DFT results

Crystal  System  Theory  Remark  Result
vacancy on a Si site near the interface of pseudomorphic Si on Si0.75Ge0.25(001)  2.0 Å into the Si from interface 1, at a site bonded to 4 Si  DFT-HSE06  one site in one model; one charge is only metastable; a nearby site is lower; a lower state of another sort isn't counted; this method missed its lab check  trap energy ET − Ev in Si0.75Ge0.25 band-edge reference, vertical transition +1 → 0 0.08 eV; lattice relaxation energy following the vertical +1 → 0 transition 0.15 eV; ΔQ (+1/0) 5.6 amu^½ Å
interstitial H at the interface between SiO2 and Si0.75Ge0.25(110) strained to the Si lattice  9.4 Å into the Si0.75Ge0.25 from interface 2, bonded to 1 Ge + 1 Si at charge +1, bonded to 1 Si at charge -1  DFT-HSE06  one site in one model; a metastable level; includes a wider rearrangement of the stack; this method missed its lab check  trap energy ET − Ev in Si0.75Ge0.25 band-edge reference, vertical transition +1 → 0 0.80 eV; lattice relaxation energy following the vertical +1 → 0 transition 0.09 eV; trap energy ET − Ev in Si0.75Ge0.25 band-edge reference, vertical transition 0 → +1 0.63 eV; lattice relaxation energy following the vertical 0 → +1 transition 0.08 eV; ΔQ (+1/0) 1.6 amu^½ Å